Computed values

compound; theory; result
scheelite CaWO4(001)/cubic Si(100) stack; r²SCAN+rVV10; "ideal work of separation (W_sep) 0.995 J m⁻²; closest atomic contact across the interface 1.77 Å; interface dipole Δ -1.64 eV"
R-3c AlF3(10-11) on P63/mmc BN(0001); r²SCAN+rVV10 with HSE06 band edges; "VBO (film relative to the substrate) -7.31 eV; CBO (film relative to the substrate) -2.08 eV"
Pm-3m RuAl(110) on Fm-3m TbAs(100), fit 2; r²SCAN+rVV10; "ideal work of separation (W_sep) 2.38 J m⁻²; closest atomic contact across the interface 2.53 Å; contact potential difference (CPD) 0.822 eV"
cubic GaAs(100)/tetragonal PbTiO3(100) stack; r²SCAN+rVV10; "ideal work of separation (W_sep) 1.21 J m⁻²; closest atomic contact across the interface 1.88 Å; interface dipole Δ 0.579 eV"
MoSe2 on WSeS; r²SCAN+rVV10 with HSE06 band edges; CBO (top layer relative to the bottom layer) 0.154 eV
C2/m Al2O3(100) on Amm2 BaTiO3(100); r²SCAN+rVV10 with HSE06 band edges; "VBO (film relative to the substrate) 0.101 eV; CBO (film relative to the substrate) 3.22 eV"
monoclinic TaSe3(001)/fcc Cu(100) stack, coincidence cell 3; r²SCAN+rVV10; "ideal work of separation (W_sep) 1.47 J m⁻²; closest atomic contact across the interface 2.35 Å; contact potential difference (CPD) 0.958 eV"
pyrochlore Ca2Ta2O7(100)/tetragonal WO3(001) stack; r²SCAN+rVV10; "ideal work of separation (W_sep) 0.998 J m⁻²; closest atomic contact across the interface 1.98 Å; interface dipole Δ -0.683 eV"